First-principles data

| compound | space group | system | method | remark | result |
|---|---|---|---|---|---|
| a-InGaZnO (In:Ga:Zn = 1:1:4) | - | In atom (with a share of the trapped electrons; neighbours O at 2.11, 2.12 and 2.12 Å; nearest metal In at 2.80 Å; 1.77 Å from the defect) at an O vacancy with one H 3.6 Å away (charge -1; as H on metal; the missing O was bonded to 2 In and 2 Zn; the metals nearest to the vacant site are In at 1.8 Å, In at 2.1 Å, Zn at 2.3 Å, Zn at 2.4 Å and In at 3.5 Å) | LAK ΔSCF on r2SCAN geometries | not checked against measurements; a learned potential made the glass; it may ionize in a larger cell; metals trap two of the electrons, and in HSE06 such forms are almost never as stable as charge +1; without the cell's charged background, about 0.2 eV higher per unit of positive charge | In 3d chemical shift in binding energy, referenced to the average of all In sites in the defect-free film -0.92 eV |
| a 4-atom Mg cluster on Mo(110) | - | lowest flat-lying form | r2SCAN+rVV10 | - | smallest Mg-Mg separation within the cluster 3.11 Å; shortest interatomic distance to Mo in the surface 2.75 Å; sum of the Bader charges of the cluster atoms 4.32 e; cluster-projected net spin moment, Hirshfeld scheme 0.0 μB; E_adh, frozen free-cluster reference (positive = bound) 8.73 eV |
| NbAl3 | I4/mmm | D022 structure, under a constant hydrostatic tension of 2 GPa, in tension along [100], other stresses relaxed, stress and strain counted from the hydrostatic state | DFT (r2SCAN) | - | dilatation at 1% applied strain in tension 0.6 %; dilatation at 2.5% applied strain in tension 1.4 %; dilatation at 5% applied strain in tension 2.9 %; dilatation at 7.5% applied strain in tension 4.6 %; dilatation at 10% applied strain in tension 6.2 %; dilatation at 12.5% applied strain in tension 7.8 % |
| alpha-GeSe | Pnma | Pd at an interstitial site, chemical potentials referenced to the elemental phases | r2SCAN+rVV10 with HSE06 band edges | a lower state may be missing; not checked against measurements | midgap formation energy 0.44 eV; stable charge state q at midgap E_F 0.00 e |
| wurtzite GaN | P63mc | Fe on Ga's site next to Ge on Ga's site, charge 0, spin 2, about C1 symmetry, nucleus: Ga with 4 N at 1.91 to 1.96 Å, 3.19 Å from the atom with the most spin | hybrid DFT (HSE06) | the isotropic part lacks core polarization | isotropic hyperfine parameter a(⁶⁹Ga) 8.15 MHz; dipolar hyperfine coupling T(⁶⁹Ga) (A∥ = A_iso + 2T) 0.73 MHz |
| zinc-blende InSb | - | Pd on the In site | hybrid DFT (HSE06) | - | d_NN(Pd–Sb) at q = 0 2.60 Å; off-center displacement of Pd (charge state 0) 0.03 Å |
| HfZrO4 | Pc | pair made of Al on the Zr site and W on the Hf site, polar orthorhombic phase, Hf and Zr in alternate (001) planes, charge -2, spin 3/2, about C1 symmetry, nucleus: O with 1 Hf at 2.10 Å, 1 W at 2.10 Å and 1 Zr at 2.11 Å, 2.1 Å from the atom with the most spin | r2SCAN on HSE06 geometries | in a test radical the isotropic part was over 25% off the all-electron value | isotropic hyperfine interaction with the oxygen-17 nucleus -1.71 MHz; axial component of the ¹⁷O hyperfine tensor, (A∥ − A_iso)/2 1.20 MHz |
| aqueous cleavage of the Si-Si bond of SiF2-Si on an edge of a ten-atom silicon cage capped with H, as on a (100) face (a cluster model of silicon), by F⁻ with NH4⁺ | - | 3 additional explicit water molecules, 1 M preassociated etchant, associative pathway | PBE0-D3(BJ)/SMD//B3LYP-D4 | this method missed its lab check | relative Gibbs energy of the post-reaction complex (25 °C, separated reactants as zero) -78.8 kJ mol⁻¹ |